First-principles data

At the optB88-vdW level, TiZrBa<sub>2</sub>O<sub>6</sub> (Fm-3m) (+1.5% axial strain in the [111] direction) shows a volume of 14 Å³ per atom.
At the PBEsol level, Zn<sub>2</sub>Ba<sub>2</sub>O<sub>2</sub>SeTe (P3m1) shows a lowest optical phonon at the zone centre (negative if imaginary) of 41.92 cm⁻¹.
According to LDA (VWN), TaHf<sub>2</sub>CN<sub>2</sub> (I4mm) has a computed band gap of 0.0 eV.
According to HSE06, GaFe<sub>3</sub>Si<sub>2</sub> (P6/mmm) ((0001) plane strained biaxially by +0.8%) has a density of states within about 0.4 eV of the Fermi level of 0.288 states/eV per atom, a highest zone-centre vibration of the computed cell of 427.7 cm⁻¹, a largest spin moment on one atom of 2.651 μB, an energy relative to the unstrained cell of 1.851 meV/atom and a mean in-plane stress, positive in tension of 2.427 GPa.
According to PBEsol, ZnMnSe<sub>2</sub> (R-3m) (remark: not the ground state) has a density of states within about 0.2 eV of the Fermi level of 0.412 states/eV per atom, a mean Fermi velocity of 3.345 10⁵ m/s, a spin polarisation near the Fermi level of 3.41 %, a shear modulus (Hill average) of 32.89 GPa, a Young's modulus (Hill average) of 84.87 GPa and an elastic constant C11 of 103.3 GPa.
According to PBEsol+DMFT, CrP (I41md) has a computed band gap of 0.0 eV.
At the AM05 level, BeO<sub>2</sub> (Pa-3) ((001) plane strained biaxially by +2%) shows an energy relative to the unstrained cell of 5.391 meV/atom and a mean in-plane stress, positive in tension of 6.838 GPa.
According to HSE06+D3(BJ), Te4Bi3AsSe2 (Cm) has a computed smallest direct gap of 0.322 eV and a hole mass (harmonic mean over directions) of 0.115 m_e.
At the HSE06 level, Sc2SbTe (P4/mmm) shows a density of states within about 0.2 eV of the Fermi level of 0.381 states/eV per atom and a mean Fermi velocity of 6.643 10⁵ m/s.
At the r²SCAN level, Pt<sub>2</sub>Cs<sub>3</sub>FrH<sub>4</sub> (Amm2) shows a computed band gap of 1.7 eV.
At the PET-OMat-S (machine-learned potential) level, ZnHg<sub>2</sub>MgTe<sub>4</sub> (P3m1) shows a lowest optical phonon at the zone centre (negative if imaginary) of 19.86 cm⁻¹.
At the GFN1-xTB (tight binding) level, SiGe (Fmmm) shows a computed band gap of 0.0 eV. In the lab, Si0.5Ge0.5 (alloy, amorphous) shows an optical gap of 1.43 eV (film, hydrogenated a-Si,Ge:H, about 50 at.% Ge, magnetron sputtered, Tauc plot).
According to PBEsol, Sc<sub>2</sub>Te<sub>3</sub> (R-3c) has a bulk modulus of 52 GPa.
At the r²SCAN level, TaNiP<sub>2</sub> (P6<sub>3</sub>/mmc) shows a computed band gap of 0.0 eV.
According to r²SCAN, Ga<sub>2</sub>Au<sub>3</sub>Ba (P6/mmm) (cell parameters taken from BaPd<sub>3</sub>Ga<sub>2</sub>) has a resistivity times mean free path, ρλ (along c) of 8.756 10⁻¹⁶ Ω m².
At the optB88-vdW level, La2In2O2Se3S (Pmc21) shows a computed band gap of 0.9 eV.